Computed values

Calculations on La2Rh2In intermetallic (#127) with HSE06 yield a theoretical band gap of 0.0 eV. With r²SCAN, we obtain for PbSn2CdTe4 (Pmmm) a unit-cell edge length a of 4.469 Å, a b of 6.370 Å, a lattice constant c of 8.947 Å, a crystal density of 6.960 g/cc, an average nearest-neighbor distance of 3.118 Å and a mean interatomic distance between cadmium and its 6 nearest neighbouring atoms of 3.099 Å. Calculations on the (10-10) surface of Ti6ZnTe2 (P-62m) (6.1 Å film) with r²SCAN yield an average DOS within approximately ±0.2 eV of the Fermi level of 1.567 states/eV per atom. With r²SCAN, we obtain for an indium-for-palladium substitution (next to 8 Ag and 4 Pd) in Pd4Ag5 intermetallic (#12) (on 1 of 16 sublattice sites) a unit-cell edge length a of 8.922 Å, a b of 4.047 Å, a lattice constant c of 8.505 Å, an average distance from the dopant site to its 12 nearest neighbors of 2.860 Å and a volume change per atom of 0.832 %. Calculations on a sheet of InGa5Se2S4 (Cm) (1 layer) with HSE12 (remark: doubtful) yield a hole effective mass (harmonic mean over directions) of 2.562 m_e. With MACE-MPA-0 (machine-learned potential), we obtain for the (010) surface of FeNi5 intermetallic (#65) (t_film = 20.8 Å) a surface energy of 2.4 J/m². Experimentally, HfFe2 (MgCu2 type, Fd-3m) has a saturation moment per atom of 0.973 μB. With PBEsol, we obtain for hexagonal Laves phase HfFe2 a magnetic moment of 0.9 μB per atom. Calculations on the (100) surface of Pd8SbSe2 (C2/m) (13.9 Å film) with HISS yield an average DOS within approximately ±0.2 eV of the Fermi level of 0.303 states/eV per atom.